Computed values

Cs2SnPbSe6 (#1) by HSEsol (remark: doubtful: it includes the strain energy of another functional's geometry) → alloy formation enthalpy from the P-1 parent compounds CsSnSe3 and CsPbSe3 18.80 meV atom⁻¹